Simulation summary

Compound & Space group & Functional & Volume [Å³/atom] \\
\hline
HfTe$_{2}$ (hafnium(IV) telluride) & P6$_{3}$mc, no. 186 & r²SCAN+rVV10 & 31.4 \\
BaIrGa & P4/nmm & r²SCAN+rVV10 & 26.1 \\
In$_{2}$AuZr$_{2}$ & Fdd2, no. 43 & r2SCAN & 21.5 \\
SiTeSe & P21/c & r²SCAN+rVV10 & 30.7 \\
VMgBaF$_{6}$ & Pbcn, no. 60 & r²SCAN+U & 13.5 \\
NiAuTe & Cc & r²SCAN+rVV10 & 18.6 \\
Al$_{2}$C$_{2}$O$_{8}$ & Pbam, no. 55 & r²SCAN+rVV10 & 12.3 \\
AlMnCrC & Pmma, no. 51 & r2SCAN & 11.3 \\
ErNi2ScO5 & P-1 & r²SCAN+U & 10.6 \\
Pt$_{4}$Ge & P4/mmm, no. 123 & r2SCAN & 15.8 \\
MoNi$_{3}$O$_{6}$ & P$\bar{3}$m1, no. 164 & r²SCAN+U & 10.7 \\
BiIrZr & F$\bar{4}$3m, no. 216 & r2SCAN & 22.3 \\